Simulation summary

crystal	system	functional	remark	theoretical Δ(E$_C$ − E$_V$) on doping for the host-like band edges [eV]
heavily doped InP (F-43m) with 1.56% substitution of P by As ([As] = 3.1×10²⁰ cm⁻³)	ordered neutral dopants, r2SCAN+rVV10 lattice parameters of the pristine host, spin-orbit coupling neglected	LAK on r2SCAN geometries	the same calculation in HSE06 missed its lab check	-0.009
aluminum-doped cubic ZnS (space group F-43m), 6.25% Zn-site substitution, 1.6×10²¹ cm⁻³	non-SOC calculation, ordered array of neutral impurities, host at its undoped r2SCAN lattice constants	HSE06 on r2SCAN geometries	this method missed its lab check	-0.118
2H-CdS (P6₃mc) with Br substituting for 1.39% of the S, 2.8×10²⁰ cm⁻³	ordered neutral dopants, r2SCAN+rVV10 lattice parameters of the pristine host, spin-orbit coupling neglected	TASK on r2SCAN geometries	the same calculation in HSE06 missed its lab check	-0.029
F-substituted In$_2$O$_3$ (Ia-3, 1.04% of O atoms replaced, dopant density 4.8×10²⁰ cm⁻³)	non-SOC calculation, ordered array of neutral impurities, host at its undoped r2SCAN lattice constants	LAK on r2SCAN geometries	the same calculation in HSE06 missed its lab check	-0.026
hexagonal wurtzite-phase CdS, space group P6₃mc (No. 186), with Br on 6.25% of the S sites (1.2×10^21 cm^-3)	ordered neutral dopants, r2SCAN+rVV10 lattice parameters of the pristine host, spin-orbit coupling neglected	LAK on r2SCAN geometries	the same calculation in HSE06 missed its lab check	-0.059
hafnium-doped anatase TiO$_2$ (I41/amd), 1.56% Ti-site substitution, 4.6×10²⁰ cm⁻³	non-SOC calculation, ordered array of neutral impurities, host at its undoped r2SCAN lattice constants	TASK on r2SCAN geometries	the same calculation in HSE06 missed its lab check	0.019
As-doped 2H-MoS$_2$ (P63/mmc) with 1.56% of S sites substituted (5.8×10²⁰ cm⁻³)	layered crystal in bulk form, neutral dopant superlattice, r2SCAN+rVV10 cell parameters of the undoped host, SOC excluded	r2SCAN on r2SCAN+rVV10 geometries	the same calculation in HSE06 missed its lab check	-0.042
heavily Al-doped α-Ga$_2$O$_3$ (R-3c), [Al] = 6.5×10²⁰ cm⁻³ (1.56% of Ga sites)	non-SOC calculation, ordered array of neutral impurities, host at its undoped r2SCAN lattice constants	LAK on r2SCAN geometries	the same calculation in HSE06 missed its lab check	0.013
heavily doped InP (F-43m) with 3.12% substitution of In by Mn ([Mn] = 6.1×10²⁰ cm⁻³)	q = 0 dopants in a periodic supercell, undoped-host r2SCAN+rVV10 lattice parameters, -43m site symmetry, scalar-relativistic	LAK on r2SCAN geometries	the same calculation in HSE06 missed its lab check	-0.034
heavily O-doped 4H-SiC (P6_3mc) with 2.78% substitution on the Si sublattice (1.3×10²¹ cm⁻³)	ordered neutral dopant array, h-type site with 4 carbon neighbours, undoped r2SCAN cell, mirror (m) site symmetry, no spin-orbit coupling	TASK on r2SCAN geometries	not checked against measurements; another form is close in energy, and other methods may prefer it; other states lie between the host-like edges	0.102
AlSb:Zn (F-43m, [Zn] = 1.1×10²¹ cm⁻³, 6.25% of the Al sublattice)	ordered neutral dopants, r2SCAN+rVV10 lattice parameters of the pristine host, spin-orbit coupling neglected	LAK on r2SCAN geometries	the same calculation in HSE06 missed its lab check	-0.060
γ-InSe (R3m) with Cd on 6.25% of the In sites (1.1×10²¹ cm⁻³)	bulk layered crystal, periodic array of neutral dopants, site beside 3 Se and 1 In (in its layer's lower half, along z), at the undoped r2SCAN+rVV10 lattice, site symmetry 3m, no spin-orbit coupling	r2SCAN on r2SCAN+rVV10 geometries	the same calculation in HSE06 missed its lab check; another form is close in energy, and other methods may prefer it	-0.063